According to r²SCAN+rVV10, a neutral Cu-on-Y antisite in Y2Ni3Cu (P63/mmc) (36-atom cell) has a density of electronic states g(E) within roughly 0.4 eV on either side of the Fermi level of 0.583 states/eV per atom.
At the rVV10 level, triclinic As7P (P1) shows an isotropic shear modulus μ (Hill approximation) of 14.32 GPa, an isotropic Young's modulus in the Voigt–Reuss–Hill (VRH) scheme of 37.26 GPa, a ΔH_mix from the Cmce end members P and As of 13.14 meV per atom and a Poisson's ratio νH in the Hill approximation of 0.301.
According to DFT (r2SCAN), a neutral calcium vacancy (VCa) in double perovskite CaHe2ZrF6 (cell size N_atoms = 40) has a total spin magnetic moment of the cell of 2 μB.
According to PET-OMat-S (machine-learned potential), a nickel atom occupying a ruthenium lattice site (NiRu) in tetragonal Sc3RuAl2 (P4/mmm) (1 out of 4) has a substitutional energy of 0.4 eV.
According to DFT (r2SCAN), the (100) facet of tetragonal Ag5F4Br (I4/m) (7.8-Å-thick slab) (remark: doubtful: the cells may differ in a second way, such as a distortion that only some of them made, so their differences needn't come from the stated change) has an E_surf of 0.4 J m⁻².
At the DFT (r2SCAN) level, the (010) facet of monoclinic AgIn2Te3I (Cm) (11.1-Å-thick slab) shows a valence band maximum below the vacuum level of 5.2 eV.
At the DFT (r2SCAN) level, the (001) facet of monoclinic Mn2VS4 (C2/m) (10.4-Å-thick slab) shows a net magnetization of 1.6 Bohr magnetons per atom.
According to r²SCAN+SOC, the (100) facet of tetragonal GaAl2P2Sb (I-4m2) (10.0-Å-thick slab) has a valence band maximum below the vacuum level of 5.0 eV.